Simulation summary

crystal; space group; functional; result
SrSiO3; Pna21; DFT (r2SCAN); "electron occupation of the 3p subshell per silicon atom 0.9; occupied Si 3p band centre relative to the VBM -3.72 eV; electron occupation of the 2p subshell per oxygen atom 5.2; occupied O 2p band centre relative to the VBM -1.93 eV"
C₁₀H₁₂N₂O₅S; P2₁; r2SCAN+rVV10; "electron occupation of the 2p subshell per carbon atom 2.7; occupied C 2p band centre relative to the VBM -4.42 eV; electron occupation of the 1s subshell per hydrogen atom 0.6; occupied H 1s band centre relative to the VBM -5.63 eV; electron occupation of the 2p subshell per oxygen atom 4.7; occupied O 2p band centre relative to the VBM -3.34 eV"
HfZr₃Si₂; Fmm2; DFT (r2SCAN); "electron occupation of the 5d subshell per hafnium atom 3.1; centroid of the occupied Hf 5d PDOS (E_F = 0) -1.52 eV; electron occupation of the 4d subshell per zirconium atom 3.1; centroid of the occupied Zr 4d PDOS (E_F = 0) -1.49 eV; electron occupation of the 3p subshell per silicon atom 3.0; centroid of the occupied Si 3p PDOS (E_F = 0) -2.96 eV"
TiVCrFe; P4mm; DFT (r2SCAN); "electron occupation of the 3d subshell per titanium atom 2.9; centroid of the occupied Ti 3d PDOS (E_F = 0) -1.70 eV; electron occupation of the 3d subshell per vanadium atom 3.9; centroid of the occupied V 3d PDOS (E_F = 0) -1.94 eV; electron occupation of the 3d subshell per chromium atom 5.2; centroid of the occupied Cr 3d PDOS (E_F = 0) -1.62 eV"
La3Ag2Sn; Cmmm; DFT (r2SCAN); "electron occupation of the 5d subshell per lanthanum atom 2.2; centroid of the occupied La 5d PDOS (E_F = 0) -1.76 eV; electron occupation of the 4f subshell per lanthanum atom 0.1; centroid of the occupied La 4f PDOS (E_F = 0) -1.34 eV; electron occupation of the 4d subshell per silver atom 9.8; centroid of the occupied Ag 4d PDOS (E_F = 0) -4.94 eV"
Y₆PtI₁₀; P1̄; r2SCAN+rVV10; "electron occupation of the 4d subshell per yttrium atom 2.0; occupied Y 4d band centre relative to the VBM -2.96 eV; electron occupation of the 5d subshell per platinum atom 8.6; occupied Pt 5d band centre relative to the VBM -3.84 eV; electron occupation of the 5p subshell per iodine atom 5.3; occupied I 5p band centre relative to the VBM -4.14 eV"
half-Heusler VCoSb; -; DFT (r2SCAN); "electron occupation of the 5p subshell per antimony atom 3.8; centroid of the occupied Sb 5p PDOS (E_F = 0) -4.40 eV"
W₂RhPt₅; Amm2; DFT (r2SCAN); "electron occupation of the 5d subshell per tungsten atom 4.8; centroid of the occupied W 5d PDOS (E_F = 0) -3.76 eV; electron occupation of the 4d subshell per rhodium atom 8.3; centroid of the occupied Rh 4d PDOS (E_F = 0) -3.00 eV; electron occupation of the 5d subshell per platinum atom 8.9; centroid of the occupied Pt 5d PDOS (E_F = 0) -4.24 eV"
Sc₃Pd₄Ge₂Si₂; Immm; DFT (r2SCAN); "electron occupation of the 3d subshell per scandium atom 1.8; centroid of the occupied Sc 3d PDOS (E_F = 0) -2.17 eV; electron occupation of the 4d subshell per palladium atom 9.2; centroid of the occupied Pd 4d PDOS (E_F = 0) -4.03 eV; electron occupation of the 4s subshell per germanium atom 1.4; centroid of the occupied Ge 4s PDOS (E_F = 0) -9.00 eV"
P₄O₇Se; P1̄; r2SCAN+rVV10; "electron occupation of the 3p subshell per phosphorus atom 1.5; occupied P 3p band centre relative to the VBM -5.65 eV; electron occupation of the 2p subshell per oxygen atom 4.7; occupied O 2p band centre relative to the VBM -5.05 eV; electron occupation of the 4p subshell per selenium atom 4.4; occupied Se 4p band centre relative to the VBM -1.12 eV"
La4SnAs2S; P2/m; r2SCAN+rVV10; "electron occupation of the 5d subshell per lanthanum atom 2.0; electron occupation of the 4f subshell per lanthanum atom 0.1; centroid of the occupied La 4f PDOS (E_F = 0) -1.61 eV; electron occupation of the 5s subshell per tin atom 1.3; centroid of the occupied Sn 5s PDOS (E_F = 0) -6.51 eV; electron occupation of the 5p subshell per tin atom 3.0"
Ba₃CdTe₂O₉; P3̄m1; DFT (r2SCAN); "electron occupation of the 5p subshell per barium atom 5.9; centroid of the occupied Ba 5p PDOS (E_F = 0) -13.51 eV; electron occupation of the 4d subshell per cadmium atom 9.9; centroid of the occupied Cd 4d PDOS (E_F = 0) -9.12 eV; electron occupation of the 5s subshell per tellurium atom 1.1; centroid of the occupied Te 5s PDOS (E_F = 0) -10.11 eV"
CaYAgSe₃; P2₁/m; DFT (r2SCAN); "electron occupation of the 4d subshell per silver atom 9.8; occupied Ag 4d band centre relative to the VBM -4.17 eV; electron occupation of the 4d subshell per yttrium atom 1.8; electron occupation of the 4p subshell per selenium atom 4.9; occupied Se 4p band centre relative to the VBM -2.46 eV"
Rb₄ScSbCl₁₂; P4/mmm; r2SCAN+rVV10; "electron occupation of the 4p subshell per rubidium atom 6.0; occupied Rb 4p band centre relative to the VBM -8.90 eV; electron occupation of the 3d subshell per scandium atom 1.5; electron occupation of the 5s subshell per antimony atom 1.3; occupied Sb 5s band centre relative to the VBM -11.14 eV; electron occupation of the 5p subshell per antimony atom 2.2"
C₁₅H₁₃NO₄; P1̄; r2SCAN+rVV10; "electron occupation of the 2p subshell per carbon atom 2.7; occupied C 2p band centre relative to the VBM -5.06 eV; electron occupation of the 1s subshell per hydrogen atom 0.6; occupied H 1s band centre relative to the VBM -6.49 eV; electron occupation of the 2p subshell per oxygen atom 4.7; occupied O 2p band centre relative to the VBM -4.69 eV"
PtGaSn; F4̄3m; DFT (r2SCAN); "electron occupation of the 5d subshell per platinum atom 9.0; centroid of the occupied Pt 5d PDOS (E_F = 0) -3.99 eV; electron occupation of the 4s subshell per gallium atom 1.2; centroid of the occupied Ga 4s PDOS (E_F = 0) -6.44 eV; electron occupation of the 4p subshell per gallium atom 2.0; centroid of the occupied Ga 4p PDOS (E_F = 0) -4.03 eV"
La₂GaAl; P2₁/m; DFT (r2SCAN); "electron occupation of the 5d subshell per lanthanum atom 2.1; centroid of the occupied La 5d PDOS (E_F = 0) -1.26 eV; electron occupation of the 4f subshell per lanthanum atom 0.1; centroid of the occupied La 4f PDOS (E_F = 0) -0.87 eV; electron occupation of the 4s subshell per gallium atom 1.1; centroid of the occupied Ga 4s PDOS (E_F = 0) -5.94 eV"
K₆Au₂ICl₃; C2/m; r2SCAN+rVV10; "electron occupation of the 3p subshell per potassium atom 6.0; occupied K 3p band centre relative to the VBM -12.68 eV; electron occupation of the 5d subshell per gold atom 9.9; occupied Au 5d band centre relative to the VBM -1.20 eV; electron occupation of the 5p subshell per iodine atom 5.7; occupied I 5p band centre relative to the VBM -1.21 eV"
Fe₅Si₂B; I4/mcm; DFT (r2SCAN); "electron occupation of the 3d subshell per iron atom 6.9; centroid of the occupied Fe 3d PDOS (E_F = 0) -2.74 eV; electron occupation of the 3p subshell per silicon atom 3.1; centroid of the occupied Si 3p PDOS (E_F = 0) -4.66 eV; electron occupation of the 2p subshell per boron atom 2.7; centroid of the occupied B 2p PDOS (E_F = 0) -4.66 eV"
Nb2PdSn; Immm; DFT (r2SCAN); "electron occupation of the 5p subshell per tin atom 2.8; centroid of the occupied Sn 5p PDOS (E_F = 0) -3.54 eV"
RbLuO2; P63/mmc; DFT (r2SCAN); "electron occupation of the 2p subshell per oxygen atom 5.1; occupied O 2p band centre relative to the VBM -1.62 eV"
LiInHfBr₆; P3̄1c; r2SCAN+rVV10; "electron occupation of the 5s subshell per indium atom 1.9; occupied In 5s band centre relative to the VBM -2.45 eV; electron occupation of the 5p subshell per indium atom 0.8; electron occupation of the 5d subshell per hafnium atom 2.5; electron occupation of the 4p subshell per bromine atom 5.4; occupied Br 4p band centre relative to the VBM -2.86 eV"
C₁₅H₁₂N₄S; P1̄; r2SCAN+rVV10; "electron occupation of the 3p subshell per sulfur atom 4.4; occupied S 3p band centre relative to the VBM -1.35 eV"
CaAu₂SiTe₄; I222; r2SCAN+rVV10; "electron occupation of the 5d subshell per gold atom 9.8; occupied Au 5d band centre relative to the VBM -3.37 eV; electron occupation of the 3p subshell per silicon atom 2.5; electron occupation of the 5s subshell per tellurium atom 1.8; occupied Te 5s band centre relative to the VBM -11.21 eV; electron occupation of the 5p subshell per tellurium atom 4.5"
SrRh₂As₂; P2₁/c; DFT (r2SCAN); "electron occupation of the 4d subshell per rhodium atom 8.3; centroid of the occupied Rh 4d PDOS (E_F = 0) -3.15 eV; electron occupation of the 4s subshell per arsenic atom 1.7; centroid of the occupied As 4s PDOS (E_F = 0) -11.94 eV; electron occupation of the 4p subshell per arsenic atom 3.7; centroid of the occupied As 4p PDOS (E_F = 0) -4.25 eV"
RaTcH₉; P6₃/mmc; DFT (r2SCAN); "electron occupation of the 4d subshell per technetium atom 6.1; occupied Tc 4d band centre relative to the VBM -1.65 eV; electron occupation of the 1s subshell per hydrogen atom 1.2; occupied H 1s band centre relative to the VBM -1.57 eV"
IrCl₆F₂; P2₁/c; r2SCAN+rVV10; "electron occupation of the 5d subshell per iridium atom 6.8; occupied Ir 5d band centre relative to the VBM -3.48 eV; electron occupation of the 3p subshell per chlorine atom 4.9; occupied Cl 3p band centre relative to the VBM -3.09 eV; electron occupation of the 2p subshell per fluorine atom 5.5; occupied F 2p band centre relative to the VBM -3.71 eV"
V4GaAl3; C2/m; DFT (r2SCAN); "electron occupation of the 3p subshell per aluminum atom 2.4; centroid of the occupied Al 3p PDOS (E_F = 0) -3.95 eV"
BaSn₄Bi₂; C2/m; r2SCAN+rVV10; "electron occupation of the 6s subshell per bismuth atom 1.9; centroid of the occupied Bi 6s PDOS (E_F = 0) -10.80 eV; electron occupation of the 6p subshell per bismuth atom 3.4; centroid of the occupied Bi 6p PDOS (E_F = 0) -2.53 eV"
BiAlS; C2/m; r2SCAN+rVV10; "electron occupation of the 6s subshell per bismuth atom 1.8; centroid of the occupied Bi 6s PDOS (E_F = 0) -10.40 eV; electron occupation of the 6p subshell per bismuth atom 3.2; centroid of the occupied Bi 6p PDOS (E_F = 0) -2.01 eV; electron occupation of the 3p subshell per aluminum atom 1.7; electron occupation of the 3p subshell per sulfur atom 4.7"
Ag₃VS₄; P4̄3m; r2SCAN+rVV10; "electron occupation of the 4d subshell per silver atom 9.7; occupied Ag 4d band centre relative to the VBM -4.07 eV; electron occupation of the 3d subshell per vanadium atom 3.8; occupied V 3d band centre relative to the VBM -3.17 eV; electron occupation of the 3p subshell per sulfur atom 4.7; occupied S 3p band centre relative to the VBM -3.45 eV"
Ba2Mg4Ga3Al; P-4m2; DFT (r2SCAN); "electron occupation of the 3p subshell per aluminum atom 2.8; centroid of the occupied Al 3p PDOS (E_F = 0) -1.68 eV"